| crystal | symmetry | functional | formation energy per atom [eV per atom] |
|---|---|---|---|
| Br$_2$TeTh | Cmc2$_1$ | r2SCAN+rVV10 | -1.73 |
| Ca$_2$Sb$_2$Sr | Pnma | r2SCAN | -1.21 |
| ClGaTe | P3m1 | r2SCAN+rVV10 | -0.84 |
| WMoZn2C | P3m1 | r2SCAN | 0.05 |
| AgAuO$_2$ | C2/m | r2SCAN+rVV10 | -0.20 |
| ISbZn$_2$ | I$\bar{4}$2d | r2SCAN+D4 | -0.26 |
| BNb$_2$Sn | P6$_3$/mmc | r2SCAN | -0.48 |
| KLiO | P4/nmm | r2SCAN | -1.56 |
| CaP2SO9 | P21 | r2SCAN | -2.23 |
| pyrochlore lutetium pyrogermanate | Fd$\bar{3}$m | r2SCAN | -2.84 |
| PbTi2O6 | P42/mnm | HSE06+D3 | -2.35 |
| H$_4$Li$_2$Zn | Fd$\bar{3}$m | r2SCAN | -0.26 |